Compound & Space group & Case & Method & Result \\
\hline
Rb$_3$ScCr$_2$Se$_6$ & No. 12 & - & r2SCAN+rVV10 & electron effective mass 1.80 electron masses \\
Cu2Ga2Al & Pmmn & - & r²SCAN & interband ε2 (0.5 eV) 49; interband ε2 (0.75 eV) 48; interband ε2 (1 eV) 48; interband ε2 (1.25 eV) 36; interband ε2 (1.5 eV) 33; interband ε2 (2 eV) 34 \\
Mg$_6$Ag$_{10}$In & No. 162 & - & r²SCAN & permittivity at 633 nm (ε1) -14; permittivity at 633 nm (ε2) 12 \\
AgNiCo$_3$O$_8$ & No. 12 & - & r2SCAN+U & field gradient Vzz (Ag) -2.71 ×10²¹ V/m²; field gradient's asymmetry (Ag) 0.80; field gradient Vzz (Ni) 1.01 ×10²¹ V/m²; field gradient's asymmetry (Ni) 0.15; quadrupole coupling size (Ni) 3.94 MHz; highest NQR line (Ni) 1.98 MHz \\
CaIr$_2$Sn$_2$ & No. 129 & - & r²SCAN & states at Fermi level with spin-orbit coupling 0.43 per eV per atom \\
Na$_3$FeO$_3$ & No. 14 & - & r2SCAN+U & field gradient Vzz (Fe) -6.71 ×10²¹ V/m²; field gradient's asymmetry (Fe) 0.49 \\
C$_4$H$_{12}$N$_{18}$O$_4$Zn & No. 14 & - & r2SCAN+rVV10 & electron mass (along c) 4.7 m_e; electron mass (along b) 12 m_e \\
Sr$_2$InGaN & No. 11 & - & r2SCAN+rVV10 & mean interband ε2 from 800 to 2500 nm 7.7 \\
Sr$_3$GeN$_3$ & No. 148 & - & r2SCAN shifted to the HSE06 gap & refractive index at 589 nm (across c) 2.73; refractive index at 589 nm (along c) 1.63 \\
Pd$_3$Te$_2$ & No. 63 & - & r²SCAN & interband ε2 (3 eV) 8.0; interband ε2 (5 eV) 5.8 \\
CuMo2SbO8 & C2/c & 121Sb Mössbauer spectrum & r²SCAN & isomer shift against InSb (Sb) -5.11 mm/s; quadrupole coupling (Sb) 15.32 mm/s; field gradient Vzz (Sb) -34.9 ×10²¹ V/m²; field gradient's asymmetry (Sb) 0.34 \\
Ag$_7$Al$_3$ & No. 6 & - & r²SCAN & nearest neighbours (Ag–Al) 2.79 Å; nearest neighbours (Ag–Ag) 2.80 Å \\